Calculated properties

V6Fe3B (Cmcm); r²SCAN; net magnetization: 0.1 μB/atom
Ti3AuSb5 (Pmmn); r2SCAN+rVV10 (remark: the magnetic order is undecided); net magnetization: 0.1 μB/atom
Ag2HfGeO5 (P4/nmm); r²SCAN; net magnetization: 0.0 μB/atom
ScFe2Si2 (Pbcm); r²SCAN; net magnetization: 0.0 μB/atom
Bi2NiHfO6 (Pc); r2SCAN+U+rVV10; net magnetization: 0.0 μB/atom
CrNiAg2 (P4mm); r²SCAN (remark: the magnetic order is undecided); net magnetization: 0.1 μB/atom
TiMo4Ga2 (Pmm2); r²SCAN; net magnetization: 0.0 μB/atom
BiRh3S6 (R-3m); r2SCAN+rVV10; net magnetization: 0.0 μB/atom
ReBr2Cl2 (Fdd2); r2SCAN+rVV10; net magnetization: 0.0 μB/atom
Ni2WO6 (P-3); r2SCAN+U; net magnetization: 0.1 μB/atom
delafossite LaCuO2 (R-3m); r2SCAN+rVV10; net magnetization: 0.0 μB/atom
Y2Te2S (R-3m); r2SCAN+rVV10; net magnetization: 0.0 μB/atom
TiAlAs2 (Cmc21); r2SCAN+rVV10; net magnetization: 0.0 μB/atom
CoSiTe4 (P2/c); r2SCAN+rVV10; net magnetization: 0.0 μB/atom
Rh2WO7 (P21/c); r2SCAN+rVV10; net magnetization: 0.0 μB/atom
Ta2BeC (P63/mmc); r²SCAN; net magnetization: 0.0 μB/atom
Ga3AlO3 (P63/mmc); r²SCAN; net magnetization: 0.0 μB/atom
Ca4HfAs4 (C2/c); r²SCAN; net magnetization: 0.0 μB/atom
Mo2Se5 (C2/m); r2SCAN+rVV10 (remark: the magnetic order is undecided); net magnetization: 0.0 μB/atom
NbMn3Os2 (C2/m); r²SCAN; net magnetization: 0.0 μB/atom
Hf5MnSb3 (P6_3/mcm); r²SCAN; net magnetization: 0.2 μB/atom
Cu3SiTe (Cmcm); r2SCAN+rVV10; net magnetization: 0.0 μB/atom
Al(N3)3 (I-4); r²SCAN; net magnetization: 0.0 μB/atom
Pd3AgGe (Amm2); r²SCAN; net magnetization: 0.0 μB/atom